First-principles data

According to PBEsol, carbon at the oxygen position (CO) in modified-fluorite ruthenium dioxide (1/16 substitution) has a substitution energy of 4.6 eV.

According to SCAN+rVV10, Sr2Pt3Ga4Sn (space group P-4m2, No. 115) has a density of states N(E) averaged over approximately EF ± 0.4 eV of 0.447 states/eV per atom.